## Sc$_3$ZrP$_4$ (scandium zirconium phosphide) (#65)
r²SCAN results
interband contribution to ε$_2$ at 3 eV: 11
interband contribution to ε$_2$ at 5 eV: 9.9

## CsTlZnBr$_4$ (cesium thallium zinc bromide) (#11)
r²SCAN+rVV10 results
volume per atom: 33.8 A^3/atom

## Cu3O3F (P-1)
r²SCAN results
ΔE$_{hull}$: 108 meV/atom
cohesive energy per atom: 3.85 eV atom⁻¹
D$_{calc}$: 5.85 g cm⁻³

## V$_2$Rh$_3$Si (vanadium rhodium silicide) (#65)
r²SCAN results
E$_{form}$: -0.58 eV atom⁻¹